Calculated properties

We ran MS0 on Ba2ZrPbO6 [Fm-3m, #225] (-0.5% uniaxial strain along [111]) and found that its volume is 15.3 Å³ per atom.
We ran PBEsol on chromium monogermanide [P2_13, #198] (+1% biaxial strain in the (001) plane) and found that its volume is 13.2 Å³ per atom.